Simulation summary

## Hf3MoC4 (R-3m)
r2SCAN, from the Fermi surface results
mean intraband plasma frequency: 2.82 eV

## MoNiB2 (Pnma)
anisotropic Eliashberg theory in PBEsol results
superconducting transition temperature from anisotropic Eliashberg theory: 0.0 K

## (010)-oriented CrB-type ZrAl surface
r2SCAN+rVV10 results
surface energy γ: 2.10 J m⁻²

## Y2Co2Zn (Immm)
PBEsol results
remark: the magnetic order is undecided
net spin moment: 0.00 μB per atom

## MgCdSe2 (P-4m2)
full matrix elements in PBEsol, on HSE06's bands results
electron mobility calculated with full electron–phonon matrix elements: 370 cm² V⁻¹ s⁻¹

## Li5Sr2Al5 (Pmmm)
r2SCAN+rVV10 results
net spin moment: 0.00 μB per atom

## Ti7Al6 (I4/mmm)
r²SCAN results
net spin moment: 0.00 μB per atom

## (211)-oriented Ba8P5Br surface (I-4)
r2SCAN+rVV10 results
remark: perhaps lowered by a distortion
surface energy γ: 0.67 J m⁻²

## YbVO3 (P-1)
r2SCAN+U results
enthalpy of formation: -3.10 eV per atom

## YFe5Ga7 (Imm2)
r²SCAN results
largest atomic magnetic moment: 2.73 μ_B
saturation magnetization: 0.71 T
Fermi-level spin polarization magnitude: 29 %
lowest energy among non-FM spin configurations, referenced to FM: 26 meV per magnetic atom

## Y2AsO (R-3m)
r2SCAN, for the best-conducting or the mean polarisation results
photon energy at which the interband ε_2 reaches 1 for the best-conducting or the mean polarization: 0.76 eV
lowest plasmon excitation energy (polarization-averaged or polarized along the best-conducting direction): 1.54 eV

## (021)-oriented Sr2ZnSbP surface (Cmc21)
r²SCAN results
surface energy γ: 0.62 J m⁻²

## SrNiIn4 (Cmcm)
r²SCAN results
mass per unit volume: 7.13 g/cc
formation energy ΔE_cp relative to the most competing phases: 15 meV atom⁻¹
cohesive energy: 3.06 eV per atom
density of states at the Fermi energy: 0.37 per eV per atom

## wurtzite magnesium selenide
r2SCAN+rVV10 with the gap of HSE06, with independent particles results
extinction coefficient k of the film at 365 nm: 0.00
optical constant n of the film at a wavelength of 365 nm: 2.36

## Na7Ti13O26 (P-1)
r²SCAN results
bulk elastic modulus: 94 GPa

## (231)-oriented Zr4Ir surface (I4/m)
r²SCAN results
electron work function: 3.61 eV

## Cu2MgSiTe4 (I-42m)
perturbation theory (r2SCAN) results
high-frequency dielectric constant ε_∞ used in the AMSET calculation: 9.3

## ScPdZn (Cmcm)
r²SCAN results
enthalpy of formation: -0.74 eV per atom

## MgTeO4 (P21/c)
r2SCAN+rVV10 results
volume per atom: 11.1 A^3/atom

## MnP-type PdGe (Pnma)
Meep, on r2SCAN results
wire grid polarizer contrast ratio at 248 nm: 28.8 dB
transmission of the wire grid at 248 nm: 47 %

## (10-14)-oriented HfZr2Co9 surface (R-3m)
r²SCAN results
surface energy γ: 2.38 J m⁻²

## Ni3(PO4)(P2O7) (P21/c)
r2SCAN+U results
bulk elastic modulus: 66 GPa

## YScO2(O2) (Cm)
r²SCAN results
remark: without LO-TO splitting
highest-frequency Γ mode without LO–TO splitting: 905 cm^-1

## pentavanadium octasulfide (C2/m)
r2SCAN+rVV10 results
mass per unit volume: 3.82 g/cc
formation energy ΔE_cp relative to the most competing phases: -22 meV atom⁻¹
cohesive energy: 5.01 eV per atom
experiment: density 3.9 g/cm³ (single crystal, F2/m setting, measured density)

## DyAgSe2 (P212121)
r2SCANh results
enthalpy of formation: -1.48 eV per atom

## MnIrO4 (Cmmm)
r²SCAN results
modulus of rigidity (G): 79 GPa
Young's modulus (Y): 213 GPa

## NiIr3O6 (P2/m)
r²SCAN results
enthalpy of formation: -0.80 eV per atom

## Y4Ni3Ge (Pmm2)
r²SCAN results
modulus of rigidity (G): 25 GPa
Young's modulus (Y): 68 GPa

## (11-20)-oriented In6Si2O7 surface (P-3)
r²SCAN results
surface energy γ: 0.32 J m⁻²

## SrCaLaBiO6 (P21), temperature: 300
Boltzmann equation in r2SCAN results
BTE-calculated mean phonon thermal conductivity κ_ph at room temperature using the r²SCAN functional: 2.00 W m-1 K-1
lowest directional κ_L at room temperature (r2SCAN): 1.96 W m-1 K-1
r2SCAN anisotropy ratio (max/min) of the lattice thermal conductivity κ_L at room temperature: 1.05
mean relative phonon linewidth at room temperature (r2SCAN): 3.7 %
fraction of the phonon thermal conductivity carried by interband tunneling at room temperature (r2SCAN BTE): 19.36 %

## zinc tellurite (Pbca)
r²SCAN results
enthalpy of formation: -1.33 eV per atom
experiment: formation enthalpy -717.4 kJ/mol, or -1.487 eV/atom (crystalline)

## MgW3N4 (Pm-3m)
r²SCAN results
volume per atom: 10.0 A^3/atom